Calculated properties

With PBEsol, we obtain for the (010) surface of Hf2ZrIrAu2Al3 in Amm2 (5.8 Å film) a surface energy per unit area of 2.13 J/m².
With r²SCAN, we obtain for wolframite-type ScTaO<sub>4</sub> a length of lattice vector a of 4.807 Å, a unit cell dimension b of 5.690 Å and a c lattice constant of 5.111 Å.
With PBEsol, we obtain for HfPdBi in No. 189 a formation enthalpy of -0.23 eV/atom.
With HSE06, we obtain for a (100)-oriented LaPt<sub>2</sub>ZnSi surface in No. 129 (8.4 Å thick film) a theoretical energy band gap of 0.00 eV.
Calculations on a Hf dopant on a Ca site (9-fold site) in Ca<sub>3</sub>Ni<sub>2</sub>Ga<sub>3</sub> in No. 11 (1/12 substitution) with r²SCAN yield a length of lattice vector a of 4.164 Å, a unit cell dimension b of 14.65 Å, a c lattice constant of 5.697 Å, an average distance from the dopant site to its 9 nearest neighbors of 2.941 Å and a relative change in mean atomic volume of -2.271 %.
With r²SCAN, we obtain for the (100) surface of HfGe2 in Cmcm (5.7 Å film) (remark: doubtful: the cell's symmetry or starting geometry may have kept it from a lower structure) a slab thickness between the outermost nuclei of 3.860 Å.
Calculations on a (001)-oriented PdAu<sub>3</sub>In<sub>2</sub> surface in No. 12 (8.9 Å thick film) with HSE12s (remark: doubtful: it includes the strain energy of another functional's geometry) yield a surface energy per unit area of 0.76 J/m².
With HISS, we obtain for the (11-20) surface of LiSbO3 in R-3c (10.4 Å film) an E<sub>vac</sub> − E<sub>VBM</sub> of 9.38 eV.
With PBEsol, we obtain for ZnCdSn<sub>2</sub>Sb<sub>4</sub> in No. 82 a polycrystalline transverse sound velocity of 1.905 km s⁻¹ and an elastic Debye temperature θ<sub>D</sub> of 198.3 K.
Calculations on Sr<sub>4</sub>AuGa in No. 123 with PET-OMat-S (machine-learned potential) yield a Voigt–Reuss–Hill shear modulus of 11.26 GPa, a VRH Young's modulus of 28.40 GPa, a c<sub>11</sub> of 40.43 GPa, a c<sub>12</sub> of 14.43 GPa, a c<sub>13</sub> of 11.48 GPa and a c<sub>33</sub> of 27.03 GPa.
With PBEsol, we obtain for a Fe dopant on a Ge site in GeS<sub>2</sub> in No. 122 (1/16 substitution) a net magnetic moment of the simulation cell (spin only) of 4 Bohr magnetons and a maximum site-projected spin moment of 2.678 Bohr magnetons.
Calculations on a Zn dopant on an In site in InGa<sub>2</sub>AlSb<sub>4</sub> in No. 115 (1/4 substitution) with r²SCAN yield a length of lattice vector a of 4.380 Å, a c lattice constant of 12.52 Å, an average distance from the dopant site to its 4 nearest neighbors of 2.632 Å and a relative change in mean atomic volume of -1.626 %.
With HSE06, we obtain for the (110) surface of B2PAs in I-42d (6.6 Å film) an average nearest-neighbor distance of 1.941 Å, a slab thickness between the outermost nuclei of 5.322 Å and a shortest interatomic contact of 1.904 Å.
With r²SCAN, we obtain for the neutral H interstitial in RbYIn<sub>2</sub>Cl<sub>6</sub> in No. 146 (30-atom simulation cell, with respect to the elemental phases) (remark: doubtful: it includes the strain energy of another functional's geometry) a formation energy of 1.54 eV.
Calculations on a (11-20)-oriented V<sub>3</sub>Ru<sub>4</sub>Zn surface in No. 166 (6.3 Å thick film) with r²SCAN yield an E<sub>vac</sub> − E<sub>F</sub> of 4.82 eV.
With HSE06, we obtain for a (110) surface slab of Y<sub>3</sub>Zn<sub>2</sub>Ga (~8 Å thick) a near-Fermi-level density of states (DOS, window half-width ≈ 0.2 eV) of 0.564 states/eV per atom.